First-principles data

Crystal	Case	Functional	Remark	Result
a perfect crystal of fcc Cu	pulled normal to (113) at 0 K with the lateral lattice held and no shear, in its smallest cell, which allows no slip, tension positive	RPBE	-	normal stress at 30% strain 17.5 GPa; normal stress at 33% strain 17.4 GPa; normal stress at 36% strain 17.3 GPa
Σ7 (321)[-111] symmetric tilt grain boundary in bcc Mo	uniaxial strain along the GB normal at 0 K with no lateral strain, 30-site bicrystal supercell, shortest dimension 2.7 Å, 13 Å between GBs, E_cut = 450 eV, zero strain at the clean bicrystal length, positive in tension	GGA-PBEsol	not fully relaxed	normal stress at 15% strain 15.9 GPa
P segregated interstitially to the Σ9 (114)[1-10] STGB in bcc W	0.21 nm² of GB area per P atom, stretched perpendicular to the GB plane at 0 K, in-plane lattice parameters fixed, bicrystal of 34 sites, 4.5 Å minimum width, GBs 13 Å apart, strain measured from the undoped bicrystal length, tension taken as positive	r²SCAN	-	normal stress at 14.25% strain 28.9 GPa